Computed values

When RuH(PF2)(PF3)2(ads) → RuH(PF3)2(ads) + PF2(ads) on Ru(0001) is calculated with harmonic transition-state theory on optB88-vdW//rev-vdW-DF2 (remark: the same calculation in rev-vdW-DF2 missed its lab check on barriers; the saddle has no imaginary mode on a rigid slab; an earlier saddle may be higher), the log10 of the forward rate coefficient in s⁻¹ at 200 °C is 5.5, the log10 of the forward rate coefficient in s⁻¹ at 300 °C is 6.8 and the log10 of the forward rate coefficient in s⁻¹ at 400 °C is 7.8. We ran harmonic transition-state theory on rev-vdW-DF2 on CHCHCHCHCHCC* + O* → CCHCHCHCHCC* + OH* on Mo(110) (remark: this method missed its lab check on barriers) and found that its log10 k_fwd (s⁻¹ per site, unit coverages) at 200 °C is -2.4, its log10 k_fwd (s⁻¹ per site, unit coverages) at 300 °C is 0.2, its log10 k_fwd (s⁻¹ per site, unit coverages) at 400 °C is 2.1 and its lg(k_rev/s⁻¹) at 300 °C, site-normalised, unit coverages is 7.4.